formula	case	theory	remark	result
thermal ALD of Ni2Si on Ni-terminated δ-Ni2Si(100) (axes b < a < c) from Ni(iPr-amd)2, then SiHCl3, then H2	doses: 10 Pa for 2 s then 100 Pa for 10 s then 100 Pa for 10 s, with 5 s purges, iPr-amd: N,N'-diisopropylacetamidinate	a mean-field microkinetic model on RPBE//rev-vdW-DF2 (worse than guessing on published processes)	this model missed its lab check; growth from the precursor alone may be false; the model has no sink for the precursor's carbon, so any that stays limits growth; no growth of Ni2Si; that may be false, as this functional puts deposition too far uphill	net Ni gain per ALD cycle at a substrate temperature of 100 °C 0.00 atoms/nm²; net Si gain per ALD cycle at a substrate temperature of 100 °C 0.00 atoms/nm²; net Ni gain per ALD cycle at a substrate temperature of 200 °C 0.00 atoms/nm²; net Si gain per ALD cycle at a substrate temperature of 200 °C 0.00 atoms/nm²
NiSi₂ thermal ALD with alternating Ni(PF₃)₄ and SiH₃N(CH₃)₂ pulses, Ni(PF₃)₄ first, on Si-terminated NiSi₂(111)	doses: 10 Pa for 2 s then 100 Pa for 10 s, with 5 s purges	a mean-field microkinetic model on r2SCAN+rVV10//rev-vdW-DF2 (worse than guessing on published processes)	this model missed its lab check; no growth of NiSi2, with solid SiC favoured; that may be false, as this functional puts deposition too far uphill; not yet steady	net Ni gain per ALD cycle at a substrate temperature of 100 °C 0.00 atoms/nm²; net Si gain per ALD cycle at a substrate temperature of 100 °C 0.00 atoms/nm²
thermal ALD of NiSi on Ni/Si-terminated NiSi(111) from NiCp(NO), then Si3H8	doses: 10 Pa for 2 s then 100 Pa for 10 s, with 5 s purges	a mean-field microkinetic model on rev-vdW-DF2 (worse than guessing on published processes)	this model missed its lab check; the model has no sink for the precursor's carbon, so any that stays limits growth; saturation is unsure, as dense layers rebuild the surface; no growth of NiSi, with solid Si3N4 favoured; that may be false, as this functional puts deposition too far uphill; not yet steady	net Ni gain per ALD cycle at a substrate temperature of 200 °C 0.00 atoms/nm²; net Si gain per ALD cycle at a substrate temperature of 200 °C 0.0052 atoms/nm²